AB-type thermal ALD process for TiSi₂ on Si/Ti-terminated C54-TiSi₂(131) (axes a < b < c) (A = Ti(N(CH₃)₂)4, B = Si₂H₆), doses: 10 Pa for 2 s then 100 Pa for 10 s, with 5 s purges
functional: a mean-field microkinetic model on r2SCAN+rVV10//rev-vdW-DF2 (worse than guessing on published processes)
remark: this model missed its lab check; the model has no sink for the precursor's carbon, so any that stays limits growth; saturation is unsure, as dense layers rebuild the surface; no growth of TiSi2, with solid SiC favoured; that may be false, as this functional puts deposition too far uphill
net number of Si atoms deposited per unit area per cycle at 100 °C: 0.00 atoms/nm²
net number of Ti atoms deposited per unit area per cycle at 100 °C: 0.00 atoms/nm²
net number of Si atoms deposited per unit area per cycle at 200 °C: 0.00 atoms/nm²
net number of Ti atoms deposited per unit area per cycle at 200 °C: 0.00 atoms/nm²
net number of Si atoms deposited per unit area per cycle at 400 °C: 0.0071 atoms/nm²
net number of Ti atoms deposited per unit area per cycle at 400 °C: 0.00 atoms/nm²